- LaAu5F8 (I-4m2): PET-MAD-S 1.6 (machine-learned potential) cell volume per atom 18.2 Å³/atom
- RbLiTeCl6 (P312): r2SCAN+D3(BJ) average electron effective mass 1.66 m_e